Computed values

ruthenium nickel silicide (RuNiSi₄) [R3̄m, no. 166] | SCAN | density of states within about 0.2 eV of the Fermi energy 0.329 states/eV per atom
gallium aluminum oxide (Ga₃AlO₆) [Cm, no. 8] | SCAN | effective mass of electrons 0.28 m_0
yttrium scandium tantalum oxide (YScTa₂O₈) [P2, no. 3], +1.6% biaxial strain in (001), no Poisson relaxation | SevenNet-l3i5 (machine-learned potential) | energy difference ΔE with respect to the unstrained lattice 6.798 meV atom⁻¹ | average in-plane stress (tensile positive) 5.238 GPa
InPb2NbO6 [P4/mmm] | SevenNet-l3i5 (machine-learned potential) | formation energy from the elements -1.67 eV per atom
Fe-Co-In-Al compound Fe₂Co₄InAl [R3̄m, no. 166] | MACE-MPA-0 (machine-learned potential) | frequency of the lowest Γ-point optical mode (negative values denote imaginary frequencies) 119.9 1/cm
Ba2Ti2Se3Te3 [P-6m2] | DFT-PBEsol | density of states within about 0.2 eV of the Fermi energy 0.430 states/eV per atom
Y2In2AlN5 [R-3m] | MACE-MPA-0+D3(BJ) (machine-learned potential) | Hill shear modulus 86.18 GPa | aggregate Young's modulus Y (VRH) 221.6 GPa | elastic constant C11 290.3 GPa | elastic constant C12 138.0 GPa | elastic constant C13 87.41 GPa | elastic constant C33 343.5 GPa
platinum palladium silicide (PtPdSi) [F4̄3m, no. 216] | DFT-PBEsol | K0 209 GPa